rev-vdW-DF2 run on RuCl2(CO)3* → RuCl(CO)3* + Cl* on Ru(0001) precovered with 3.9 C2H5/nm², 1.02 nm² cell (remark: this method missed its lab check on clean surfaces' barriers; the saddle has no imaginary mode on a rigid slab; the layer rearranges into a higher form than its reference, and a lower one may exist) finished: forward activation barrier from the adsorbed reactant = 0.33 eV, E_TS relative to the gas-phase reactant = -3.94 eV, transition-state destabilisation relative to the clean surface, both energies referenced to the gas (positive = less stable) = 0.86 eV
HSE06 hybrid DFT run on AlN, (V_Al–Sc_Al) defect complex, charge 0, spin 3/2, about Cs symmetry, nucleus: Al with 4 N at 1.86 to 1.89 Å, 3.8 Å from the atom with the most spin, mean of 2 alike (remark: the isotropic part lacks core polarization) finished: isotropic hyperfine parameter a for ²⁷Al = -7.99 MHz, ²⁷Al dipolar hyperfine coupling b (A_∥ = a_iso + 2b) = 0.43 MHz
HSE06 hybrid DFT run on ordered Hf0.5Zr0.5O2 in #7, (N_O–C_O) defect complex, polar orthorhombic phase, Hf and Zr in alternate (001) planes, charge 0, spin 1/2, on the O site with 2 Hf and 2 Zr at a mean 2.19 Å and the O site with 2 Hf and 2 Zr at a mean 2.19 Å, about C1 symmetry, nucleus: Hf with 6 O at 2.07 to 2.22 Å and 1 C at 2.38 Å, 2.38 Å from the atom with the most spin (remark: the isotropic part lacks core polarization) finished: A_iso(¹⁷⁷Hf) = 65.7 MHz, ¹⁷⁷Hf dipolar HFC A_dip (A∥ = A_iso + 2A_dip) = 5.35 MHz
r2SCAN molecular dynamics run on chlorine-terminated silicon (111) surface with one Cl on each topmost atom, one impact of a neutral 50 eV Ar atom, incident along the normal, aimed at a point 0.1 Å from the highest Si atom, on a line that passes 0.10 Å from Cl 2.1 Å above the top and 0.10 Å from Si at the top, slab at 0 K, depths below the host's highest atom, negative above it (remark: the slab is thin for this impact; one trajectory, not a mean) finished: projectile depth in the 47.3 fs snapshot = -3.28 Å, projectile depth in the 72.2 fs snapshot = -3.71 Å, projectile depth in the 98.8 fs snapshot = -4.19 Å, projectile depth in the 123.9 fs snapshot = -4.65 Å, projectile depth in the 150.9 fs snapshot = -5.16 Å, projectile depth in the 177.9 fs snapshot = -5.67 Å